Simulation summary

Formula & Symmetry & Case & Functional & Remark & Result \\
\hline
amorphous Ga-Zn-O with Ga:Zn = 2:1 & - & O atom (bonded to 2 Ga and 1 Zn; 3.87 Å from the defect) at interstitial H (charge +1; as a hydroxyl; nearest metals Zn at 2.4 Å, Ga at 2.4 Å, Ga at 2.5 Å, Zn at 2.6 Å and Ga at 2.7 Å) & HSE06 on r2SCAN geometries & such values missed their lab check; a learned potential made the glass & quadrupole coupling C_Q of ¹⁷O 4.82 MHz \\
missing O atom near the interface of a HfO$_2$ film on GaN(0001) & - & interface 1, GaN (0001) (Ga face)/amorphous HfO$_2$, d = 3.7 Å into the HfO$_2$, site bonded to 3 Hf atoms & HSE06 hybrid DFT & one site in one model; one charge is only metastable; the glass itself may hold the carrier; includes a wider rearrangement of the stack; not converged with the cell's size; a lower structure may be missing; this method missed its lab check & transition level above valence band of GaN (+2/+1) 3.71 eV; transition level below conduction band of GaN (+2/+1) -0.50 eV; transition level above valence band of amorphous HfO2 (+2/+1) 4.58 eV; transition level below conduction band of amorphous HfO2 (+2/+1) 0.97 eV \\
SiH$_2$I$_2$* scission to SiHI$_2$* + H* over Ni-terminated δ-phase Ni$_2$Si (100) (lattice axes b < a < c) carrying 5.7 preadsorbed CO per nm² & - & periodic surface cell of 1.05 square nanometres & optB88-vdW//rev-vdW-DF2 & not checked against measurements; the layer rearranges into a higher form than its reference, and a lower one may exist; it may split as it lands & reaction energy (each species adsorbed separately) -0.22 eV \\
CH$_2$* → CH* + H* on Al/Ru-terminated RuAl(110) & - & - & RPBE//rev-vdW-DF2 & not checked against measurements & reaction energy (each species adsorbed separately) -0.61 eV \\
gaseous BCpMe2 & - & name: (cyclopentadienyl)dimethylborane & B2GP-PLYP-D3(BJ)//ωB97X-D3(BJ) & not checked against measurements & vertical ionization energy 8.40 eV; adiabatic ionization energy 8.05 eV; adiabatic electron affinity -0.07 eV; anion vertical detachment energy 0.55 eV \\
HfN & Fm-3m & interstitial Br, Br takes a site of N and pushes that atom out, under 1 bar each of HBr and H2, if no compound forms & PBEsol on rescaled r2SCAN geometries & not checked against measurements; the small cell strains the interstitial, raising its energy & log10 of the solubility in Br atoms per host atom (100 °C) -147.7; log10 of the solubility in Br atoms per host atom (400 °C) -84.1; log10 of the solubility in Br atoms per host atom (800 °C) -54.6 \\
dissociation of adsorbed MoO$_2$Br$_2$ into adsorbed MoO$_2$Br and Br on Al-precovered Mo(110) (14.3 Al atoms per nm²) & - & periodic surface cell of 1.12 square nanometres & r2SCAN+rVV10//rev-vdW-DF2 & the same calculation in rev-vdW-DF2 missed its lab check on clean surfaces' barriers; an adsorbed state may be short-lived; it may split as it lands & activation barrier from the adsorbed reactant 0.63 eV \\
N vacancy with added H near the interface of h-BN on monolayer MoS$_2$ & - & 1.8 Å into the h-BN from interface 1 & r2SCAN+rVV10 & one site in one model; includes a wider rearrangement of the stack; not checked against measurements & binding energy (positive if bound) relative to a free H atom (Fermi level at the VBM of monolayer MoS2) 2.74 eV \\
A-type La$_2$O$_3$ & - & carbon substituting for lanthanum, net magnetization 0 μB (q = -1), 1 μB (q = -2), metastable geometry for q = -1 & r2SCAN meta-GGA & it has rearranged away from the named sites; one charge is never the lowest (negative U); the same atoms are lower as another defect; the host also self-traps holes; such values missed their lab check & emission width at 0 K (hole capture at charge -2) 0.52 eV \\
hexagonal HfB$_2$ & No. 191 & one H atom captured by the Hf monovacancy & r2SCAN meta-GGA & not checked against measurements & log10 of the vacancies per host atom needed to trap half of the H (100 °C) -18.2; log10 of the vacancies per host atom needed to trap half of the H (400 °C) -10.5; log10 of the vacancies per host atom needed to trap half of the H (800 °C) -7.0 \\
amorphous 5:1:6 indium-gallium-zinc oxide & - & Zn atom (bonded to 4 O at 1.92 to 2.09 Å), defect-free, melt-quenched sample 7 & HSE06 on r2SCAN geometries & such values missed their lab check; a learned potential made the glass; the sign means little, as η is near 1 & quadrupole coupling C_Q of ⁶⁷Zn -22.9 MHz \\
2H-WSe$_2$ & - & nitrogen substituting for selenium complexed with a selenium vacancy, 2H polytype, at the measured lattice, charge +1, C3v symmetry, local vibrational mode: the highest of 2, 2-fold degenerate & r2SCAN meta-GGA & - & isotope shift of the harmonic wavenumber (¹⁵N in place of ¹⁴N at the defect's N) -23.4 cm-1 \\